Computed values

hexagonal KBC (P6₃/mmc, hexagonal); DFT (PBEsol); polycrystalline shear modulus in the Voigt-Reuss-Hill approximation 100.9 GPa; Hill-averaged Young's modulus 238.7 GPa; C11 391.2 GPa; C12 66.74 GPa; C13 -0.60 GPa; C33 256.2 GPa
tetragonal LiPd₂Pt (P4/mmm, tetragonal); PET-MAD-S 1.6 (machine-learned potential); formation energy -0.35 eV atom⁻¹
hexagonal ditantalum nitride (P3̄1m, trigonal); PET-MAD-S 1.6 (machine-learned potential); volume 13.3 Å3/atom
rhombohedral AgInSe₂ (silver indium selenide) (R3̄m, rhombohedral); HSE06 hybrid DFT; lowest zone-centre optic mode frequency (negative when imaginary) 34.05 cm^-1
Pd2AgZn (P4/mmm), on the lattice of Au2AgZn; AM05; theoretical bandgap energy 0.00 eV
orthorhombic PbCuSeTe (Pmn2₁, orthorhombic); rVV10 (remark: without LO-TO splitting); highest-frequency Γ mode without LO–TO splitting 212 cm^-1
rhombohedral Co₃IrHf₂ (R3̄m, rhombohedral); DFT (PBEsol) (remark: doubtful: it relaxed to a cell whose proportions differ from the given one's by over 8%); isotropic aggregate V_S 2.777 km/s; θ_D from elastic constants 384.5 K
trigonal Zn₃Be₃SeTe₅ (P3m1, trigonal); DFT (PBEsol) (remark: doubtful); ε_s 9.7
TlIn3H4O4 (P1); r²SCAN+D3(BJ); theoretical min. direct gap 0.827 eV
Mg2Zn3S3Se2 (R3m); PET-MAD-S 1.6 (machine-learned potential) (remark: without LO-TO splitting); highest-frequency Γ mode without LO–TO splitting 400 cm^-1
BaCa2SeO6 (R-3), +2% biaxial strain in the (0001) plane; r2SCAN meta-GGA; lowest zone-centre optic mode frequency (negative when imaginary) 88.56 cm^-1; average electronic part of the relative permittivity 3.553; long-wavelength refractive index n_∞ averaged over polarisation directions 1.885; n_e − n_o -0.016
Na3Li3H4At2 (C222); DFT (PBEsol); orientationally averaged effective hole mass (harmonic average) 0.738 m_e; polycrystalline shear modulus in the Voigt-Reuss-Hill approximation 14.17 GPa; Hill-averaged Young's modulus 35.34 GPa; maximum zone-centre phonon frequency ω_max of the modelled cell 860.4 cm^-1; energy of mixing ΔE_mix (reference states: Na₃H₂At and Li₃H₂At, both in space group I4/mmm) 2.767 meV/atom; ν (Hill average) 0.247
VO2 (P63/mmc); rVV10; DOS within ~0.2 eV of E_F 0.528 states/eV per atom; spin polarization around the Fermi energy -69.66 %; maximum site-projected spin moment 0.518 μ_B
MgCd4ZnO6 (Pm); r2SCAN meta-GGA; electron effective mass m* 0.23 m_e
triclinic MoLuO₄Cl (P1̄, triclinic); DFT (PBEsol); volume 16.6 Å3/atom
tetragonal Sr₃BaCl₄Br₄ (I4mm, tetragonal); SG4; average electronic part of the relative permittivity 3.152; long-wavelength refractive index n_∞ averaged over polarisation directions 1.775; n_e − n_o -0.010
cubic GaNi₂Ta (Fm3̄m, cubic); PET-OMAD-S (machine-learned potential); bulk modulus B 198 GPa
monoclinic InYGe₂O₇ (C2, monoclinic); DFT (PBEsol) (remark: without LO-TO splitting); highest-frequency Γ mode without LO–TO splitting 882 cm^-1
monoclinic HfTe₃ (hafnium tritelluride) (P2₁/m, monoclinic); rVV10; DOS within ~0.4 eV of E_F 0.353 states/eV per atom; maximum zone-centre phonon frequency ω_max of the modelled cell 170.2 cm^-1
monoclinic Au₃CaSr₂Si₆ (C2/m, monoclinic); HISS; theoretical bandgap energy 0.00 eV
tetragonal Al₄InN₂As₃ (I4̄m2, tetragonal), on the lattice of GaAl4N2As3; PET-OMAD-S (machine-learned potential) (remark: without LO-TO splitting); highest-frequency Γ mode without LO–TO splitting 529 cm^-1
La2InFeO6 (R-3); r2SCAN meta-GGA (remark: not the ground state); volume 13.1 Å3/atom
tetragonal ZnIrBa₂N (P4/mmm, tetragonal); DFT (PBEsol); volume 24.4 Å3/atom
AgCuTl2S4 (I-42m), +3.6% biaxial strain in the (001) plane; DFT (PBEsol); theoretical bandgap energy 0.00 eV